{"compound": "a-InGaZnO (In:Ga:Zn = 3:2:1)", "system": "Ga atom (bonded to 4 O and 1 H; to 4 O without the defect; 1.78 Å from the defect) at an O vacancy holding two H (charge +2; as one H on metal and a hydroxyl; the missing O was bonded to 1 In, 1 Ga and 1 Zn; nearest metals Zn at 1.9 Å, Ga at 1.9 Å, In at 2.3 Å, Ga at 3.3 Å and In at 3.7 Å)", "method": "LAK on r2SCAN geometries", "remark": "such values missed their lab check; a learned potential made the glass", "⁷¹Ga C_Q [MHz]": 17.2}
{"compound": "Ga2O3 with an amorphous structure", "system": "Ga atom (with a share of the trapped electrons; neighbours O at 1.83, 1.92 and 1.96 Å; nearest metal Ga at 2.51 Å; 1.61 Å from the defect) at an O vacancy (charge 0; the missing O was bonded to 3 Ga; nearest metals Ga at 1.6 Å, Ga at 1.6 Å, Ga at 2.7 Å, Ga at 3.1 Å and Ga at 3.6 Å)", "method": "LAK on r2SCAN geometries", "remark": "such values missed their lab check; a learned potential made the glass", "⁷¹Ga C_Q [MHz]": -29.0, "EFG asymmetry parameter η": 0.42}
{"compound": "amorphous In-Ga oxide (In:Ga = 1:5)", "system": "Ga atom (bonded to 4 O at 1.80 to 1.88 Å) (the higher in coupling of 2 such), defect-free, quenched sample 7", "method": "r2SCAN", "remark": "such values missed their lab check; a learned potential made the glass", "⁷¹Ga C_Q [MHz]": -19.6, "EFG asymmetry parameter η": 0.25}
{"compound": "a-GaZnO (Ga:Zn = 5:1)", "system": "Ga atom (bonded to 4 O at 1.80 to 1.93 Å), quenched, defect-free, sample ID 6", "method": "r2SCAN", "remark": "such values missed their lab check; a learned potential made the glass", "⁷¹Ga C_Q [MHz]": -23.6, "EFG asymmetry parameter η": 0.68}